When GeC (germanium carbide) (P2/m) is calculated with vdW-DF-cx, the calculated gap between filled and empty levels is 0.000 eV.
When Ga_Rh in Ti2Rh (I4/mmm) (1 in 9) is calculated with TM (remark: doubtful: it includes the strain energy of another functional's geometry), the substitution energy is 1.03 eV.
We ran r2SCAN+D3(BJ)+SOC on neutral Va_Zr (site 2 of 2) in HfZr2PtTe8 (P3m1) (36-atom cell, from the pure elements) (remark: doubtful: it includes the strain energy of another functional's geometry) and found that its defect formation energy is 5.53 eV.
We ran r2SCAN on a slab model of the (001) surface of VMo (about 12 Å thick ({100} on the underlying cubic axes), with Cr for the outermost Mo) (remark: doubtful) and found that its work function is 3.66 eV.
We ran HISS+SOC on the cotunnite hafnium oxide(010) surface (Pnma) (4.9 Å film) and found that its ionization potential is 9.26 eV.
We ran LDA on Se substituting for As (site 2 of 2) in In4P2AsSb (Cm) (1 in 4) and found that its calculated gap between filled and empty levels is 0.000 eV.
When Al_As (site 1 of 3) in Sr2AuCu3As4 (P-4m2) (1 in 16) is calculated with HSE06, the density of states within about 0.4 eV of the Fermi level is 0.269 states/eV per atom.
We ran r2SCAN on Ti3CAs (Cmcm) and found that its density of states within about 0.4 eV of the Fermi level is 0.471 states/eV per atom.